We ran SevenNet-0 (machine-learned potential) on tetragonal Sr3CaCu2 intermetallic (P4/mmm) (remark: without LO-TO splitting) and found that its maximum zone-center phonon frequency (no LO-TO splitting) is 122 cm⁻¹.
When triclinic CaPtSe6 (calcium platinum selenide) (P-1) (on the lattice of BaPtSe6) is calculated with DFT-PBEsol (remark: without LO-TO splitting), the maximum zone-center phonon frequency (no LO-TO splitting) is 238 cm⁻¹.
We ran PET-OMAD-S (machine-learned potential) on orthorhombic SrLaAgSe3 (strontium lanthanum silver selenide) (Cmcm) (remark: without LO-TO splitting) and found that its maximum zone-center phonon frequency (no LO-TO splitting) is 165 cm⁻¹.
When hexagonal CaAuBi intermetallic (P6_3mc) is calculated with SevenNet-l3i5 (machine-learned potential) (remark: without LO-TO splitting), the maximum zone-center phonon frequency (no LO-TO splitting) is 132 cm⁻¹.
When cubic Be4Se3O (P-43m) (+1% uniaxial strain along [110]) is calculated with DFT-r2SCAN (remark: without LO-TO splitting), the maximum zone-center phonon frequency (no LO-TO splitting) is 656 cm⁻¹.
When monoclinic Ta6O (tantalum oxide) (C2/m) is calculated with DFT-r2SCAN (remark: without LO-TO splitting), the maximum zone-center phonon frequency (no LO-TO splitting) is 645 cm⁻¹.
When rhombohedral Cd2Hg2ZnSe5 (cadmium mercury zinc selenide) (R3m) (+2.4% biaxial strain in the (10-10) plane, other dimensions held) is calculated with DFT-r2SCAN (remark: without LO-TO splitting), the maximum zone-center phonon frequency (no LO-TO splitting) is 204 cm⁻¹.
We ran DFT-PBEsol on monoclinic Ga2TaNbO8 (gallium tantalum niobium oxide) (P2) (remark: without LO-TO splitting) and found that its maximum zone-center phonon frequency (no LO-TO splitting) is 814 cm⁻¹.
We ran DFT-HSE06 on tetragonal Zr2AgAl intermetallic (P4/mmm) (+1.5% uniaxial strain along [110], other dimensions held) (remark: without LO-TO splitting) and found that its maximum zone-center phonon frequency (no LO-TO splitting) is 292 cm⁻¹.
We ran DFT-r2SCAN on rhombohedral LiNCO (R-3) (remark: without LO-TO splitting) and found that its maximum zone-center phonon frequency (no LO-TO splitting) is 2206 cm⁻¹.
When monoclinic CuAgCdSiS2Te2 (C2) is calculated with rev-vdW-DF2 (remark: without LO-TO splitting), the maximum zone-center phonon frequency (no LO-TO splitting) is 421 cm⁻¹.
When rhombohedral Hg3ZnSTe3 (R3m) is calculated with DFT (LDA) (remark: without LO-TO splitting), the maximum zone-center phonon frequency (no LO-TO splitting) is 279 cm⁻¹.
We ran DFT-r2SCAN on monoclinic Ga2Al2As2PSb (P2) (remark: without LO-TO splitting) and found that its maximum zone-center phonon frequency (no LO-TO splitting) is 392 cm⁻¹.
We ran MACE-MPA-0 (machine-learned potential) on orthorhombic Ce2Ru2Zn intermetallic (Immm) (on the lattice of La2Ru2Zn) (remark: without LO-TO splitting) and found that its maximum zone-center phonon frequency (no LO-TO splitting) is 219 cm⁻¹.
When rhombohedral CdGaAsSe (R3m) is calculated with MACE-MPA-0 (machine-learned potential) (remark: without LO-TO splitting), the maximum zone-center phonon frequency (no LO-TO splitting) is 211 cm⁻¹.
We ran DFT-PBEsol on rhombohedral SrCa3Ag6Al2 intermetallic (R3m) (remark: without LO-TO splitting) and found that its maximum zone-center phonon frequency (no LO-TO splitting) is 240 cm⁻¹.